Simulation summary

Na4B2O5 (No. 15) by PBE => formation energy -2.10 eV atom⁻¹
ordered Ge0.75Si0.25 (No. 115) by PBEsol => calculated energy gap 0.34 eV
NaBiAsBr (R3m), neutral Bi vacancy, 28-atom cell, from the pure elements by LDA (remark: doubtful: it includes the strain energy of another functional's geometry) => defect formation enthalpy ΔHf 3.07 eV
GaPb2Sn2 (No. 13) by PET-OMat-S (machine-learned potential) => formation energy 0.02 eV atom⁻¹
HfVH4 (R-3m), neutral Hf-on-V antisite, 24-atom cell by PBE => average outward breathing displacement of the defect's nearest neighbours 0.111 Å, greatest distance moved by any host atom 0.128 Å
CdI2-type SnSe2 by HSEsol => calculated direct band gap 1.400 eV [measured: smallest direct gap = 1.62 eV (CdI2 type, single crystal, 300 K, forbidden direct transitions, optical absorption edge)]
body-centered cubic Mo by PBEsol => DOS near EF (about ±0.2 eV) 0.620 states/eV per atom, mean magnitude of the group velocity on the Fermi surface 7.913 10⁵ m/s
NbN, (10-10)-cut slab, ~10 Å thick, outermost Nb replaced by Ta by WC => DOS near EF (about ±0.2 eV) 0.462 states/eV per atom
PbBr2 (No. 62), 2D sheet, 2-layer stack by LDA => average electron effective mass 0.29 m0
LaTeF (No. 129), (100) face, t_film = 10.6 Å by r2SCAN+rVV10 => conduction band minimum below the vacuum level 2.88 eV
NbOI2 (No. 5), 2D sheet, layer number N = 1 by r2SCAN+D3(BJ) => conduction band minimum below the vacuum level 4.35 eV
ordered Ta0.5Nb0.5As0.5P0.5 (No. 44), neutral As-on-Ta antisite (As_Ta), 36-atom supercell, referenced to the pure elements by PET-OMAD-S (machine-learned potential) => defect formation enthalpy ΔHf 2.95 eV
AgIn2, (101)-cut slab, thickness: approx. 9 Å by PBE => calculated energy gap 0.00 eV
ordered InSe0.5S0.5 (No. 160), 2D sheet, 4-layer stack by HSE06@PBE => calculated direct band gap 1.394 eV
Cu2TlSe2 (No. 139), (100) face, t_film = 3.8 Å by r2SCAN+SOC (remark: doubtful: it includes the strain energy of another functional's geometry) => surface energy per unit area 0.32 J m⁻²
cubic SiP2, neutral vacancy on the P sublattice (V_P), cell size N_atoms = 24 by LDA => DOS near EF (about ±0.4 eV) 0.196 states/eV per atom